Pd₂SrAs₂(100) in I4/mmm, #139, 8.9 Å film / PBE+rVV10L / work function: 4.03 eV